Calculated properties

Q: What does ωB97M-V/SMD//B3LYP-D4 give for neutral Ge–Si bond hydrolysis in GeH₂(SiH₃)–SiH₃ (SiGe cluster model) in water (in neat water with 3 additional explicit waters, direct route without adduct formation) (remark: this method missed its lab check)?
A: The electronic energy of the reactant complex relative to the isolated reactants is -18.5 kJ/mol, the electronic energy of the first transition state relative to the separated reactants (Ge-O forms and Ge-Si breaks) is 159.7 kJ/mol, the ΔE_elec of the intermediate (bond ruptured, new substituent on the central atom) relative to infinitely separated reactants is 148.0 kJ/mol, the electronic energy of the second transition state (2 hydrogen transfers) with respect to the isolated reactants is 160.4 kJ/mol and the electronic energy ΔE of the product complex referenced to the free reactants is -7.9 kJ/mol.

Q: What does PBE0-D3(BJ)//ωB97X-D3(BJ) give for gaseous SnMe3(dmp) (name: (3-dimethylaminopropyl)trimethyltin) (remark: not checked against measurements)?
A: The vertical IP is 7.84 eV and the first adiabatic ionization energy (cation relaxes to a rearranged structure) is 7.01 eV.

Q: What does rev-vdW-DF2 give for Mo((CH3)3CN)2(N(CH3)2)2 adsorbed on Mo(110)?
A: The shortest Mo-Mo bond length at the adsorbate/surface interface is 2.67 Å, the shortest N–Mo bond length between adsorbate and surface is 1.98 Å, the intra-adsorbate C–C bond length is 1.54 Å, the longest Mo-N bond length in the adsorbate is 2.19 Å and the longest C-N bond length in the adsorbate is 1.49 Å.

Task: estimate the scalar-relativistic r2SCAN result for an isolated pair of neutral S and Te atoms (lowest electronic state found, classical scattering by the repulsive part of the potential, S striking Te at rest, by laboratory energy) (remark: not checked against measurements).
Answer: −(1/N)(dE/dx)_n at E = 125 eV 179 eV Å², −(1/N)(dE/dx)_n at E = 375 eV 317 eV Å² and −(1/N)(dE/dx)_n at E = 1251 eV 541 eV Å²

Q: What does ωB97X-D3(BJ) give for the reactant complex of the gas-phase oxidative addition MoCp(CO)(NO) + HI → MoHCpI(CO)(NO) (singlet)?
A: The interatomic distance R(I-H) for the bond cleaved during the reaction is 1.62 Å, the iodine-hydrogen bond order from Mayer analysis for the bond that the reaction breaks is 0.93, the r(Mo–I) for the bond made in the reaction is 2.70 Å, the Mayer bond order of the Mo–I bond formed in the reaction is 0.63, the r(Mo–H) for the bond made in the reaction is 3.54 Å and the Mayer bond order of the Mo–H bond formed in the reaction is 0.02.

Task: estimate the HSE06 on r2SCAN geometries result for an In atom (bonded to 5 O; to 6 O without the defect; 2.34 Å from the defect) at an O vacancy (charge 0; the missing O was bonded to 4 In; nearest metals In at 1.8 Å, In at 2.2 Å, In at 2.3 Å, In at 2.5 Å and In at 3.7 Å) in amorphous In-Ga-Zn oxide (In:Ga:Zn = 5:1:3) (remark: such values missed their lab check, which had only other elements; a learned potential made the glass).
Answer: QCC C_Q for In-115 301 MHz

Q: What does r2SCAN with half a core hole give for an O atom (neighbours Zn at 1.95 Å (which has 5 O), Zn at 2.02 Å (4 O), Zn at 2.05 Å (4 O), In at 2.09 Å (5 O)) in amorphous In-Ga-Zn oxide (In:Ga:Zn = 1:1:4) (defect-free, quenched sample 3, 1 eV broadening, energy scale calibrated to ZnO's measured peak) (remark: such values missed their lab check; a learned potential made the glass)?
A: The E_onset (O K-edge, σ = 0.25 Mb) is 531.81 eV, the O K-edge absorption centroid position in the 528–548 eV window is 538.89 eV, the E_peak (O K-edge XAS, peak 1 of 3) is 535.2 eV, the O K-edge photoabsorption peak location (no. 2 of 3) is 538.9 eV and the oxygen K-edge NEXAFS peak position (3rd peak out of 3) is 541.8 eV.

Task: estimate the DFT-r2SCAN result for a Ga atom (bonded to 5 O; 3.64 Å from the defect) at interstitial H (charge -1; as H on metal; nearest metals Ga at 1.5 Å, Zn at 2.7 Å, Ga at 2.8 Å, Ga at 3.0 Å and In at 3.0 Å) in low-density a-InGaZnO₄ model with ρ = 5.24 g·cm⁻³ (remark: not checked against measurements; a learned potential made the glass; usually not the lowest form at this charge; without the cell's charged background, about 0.2 eV higher per unit of positive charge; with the core hole its sign may differ).
Answer: Ga 1s binding energy shift without final-state effects, relative to the Ga average in the defect-free film 0.25 eV and Ga 1s binding energy shift without final-state effects, relative to the same atom in the absence of the defect 0.15 eV

Task: estimate the DD-PBE0 result for V_O in amorphous In-Ga-O (In:Ga = 3:1 at. ratio) (180-atom supercell, sample 4) (remark: a learned potential made the glass; not checked against measurements).
Answer: energy separation EC − ET for the +2/0 transition between the lowest-energy sites of the two charge states -0.13 eV

Q: What does scalar-relativistic r2SCAN give for an isolated pair of neutral Ni and Ag atoms (lowest electronic state found, relative to the separate atoms) (remark: not checked against measurements)?
A: The interaction energy at a separation of 0.7 Å is 588.3 eV, the interaction energy at a separation of 0.8 Å is 348.0 eV, the interaction energy at a separation of 0.9 Å is 215.4 eV, the interaction energy at a separation of 1 Å is 136.0 eV, the interaction energy at a separation of 1.1 Å is 86.14 eV and the interaction energy at a separation of 1.2 Å is 54.38 eV.

Q: What does r2SCAN-D4//ωB97X-D3(BJ) give for F atom elimination from ZrFCl₂ upon gas-phase electron capture to leave the ZrCl₂⁻ anion (remark: not checked against measurements)?
A: The thermodynamic threshold (T = 0 K) is 5.50 eV.

Q: What does optB88-vdW//rev-vdW-DF2 give for the reaction Ru(EtCp)2* → Ru(cyclo[C(CHCH3)CHCHCHCH])(EtCp)* + H* on Ru(0001) precovered with 7.5 NH per nm² (1.59 nm² cell) (remark: the same calculation in rev-vdW-DF2 missed its lab check on clean surfaces' barriers)?
A: The activation barrier relative to the adsorbed reactant is 1.36 eV.

Task: estimate the r2SCAN+rVV10 result for a Pca2_1 HfO₂ (010) slab in vacuum (2 cation layers) (in-plane variable-cell relaxation, area A taken as cut, bare surfaces, polar axis ∥ [001]) (remark: not checked against measurements; the film left that phase as it relaxed, and what it became depends on the search).
Answer: surface excess energy per unit area relative to the parent crystal, averaged over both sides 2.079 J/m2, E − E(bulk monoclinic P21/c) 1752.9 meV per cation and absolute difference in E_vac between the top and bottom surfaces 0.01 eV

Q: What does PBE0-D3(BJ)/SMD//B3LYP-D4 with no outer waters and a literature proton hydration energy give for C₇H₅NO₄(aq) ⇌ H⁺(aq) + C₇H₄NO₄⁻(aq) (ligand, in any protonation state: dipicolinate) (remark: the same calculation in ωB97M-V/SMD missed its lab check; the method's mean absolute error on like measurements is 3.8 log units)?
A: The −log₁₀ Ka (T = 25 °C) is 3.0.

Q: What does rev-vdW-DF2 give for cubic intermetallic Co₂Zn₁₁ (space group I4̄3m, cubic)?
A: The highest phonon wavenumber, LO-TO splitting not included is 236 cm⁻¹, the E_ZPE is 0.027 eV/atom and the lattice vibrational entropy at T = 298 K per mol of formula units is 476.9 J/(mol K).

Q: What does rev-vdW-DF2 give for a C₂H₄ adsorbate layer on Si-terminated IrSi(011), indexed with b < a < c (surface cell area 1.57 nm²) (remark: not checked against measurements; a forced packing, past saturation; lies above a mixture of thinner and denser layers in rev-vdW-DF2)?
A: The mean adsorption energy per adsorbate at 5.7 per nm² (negative values mean binding) is -1.03 eV.